| Formula | Space group | Theory | Pugh's ratio B/G | Speed of longitudinal sound waves [km s⁻¹] | Transverse wave speed c_T [km s⁻¹] | Debye velocity [km s⁻¹] | T_D [K] | Amorphous limit of the lattice thermal conductivity [W/(m K)] |
|---|---|---|---|---|---|---|---|---|
| Na2BaSi2O6 | P21 | r²SCAN | 2.05 | 5.35 | 2.91 | 3.25 | 400 | 1.1 |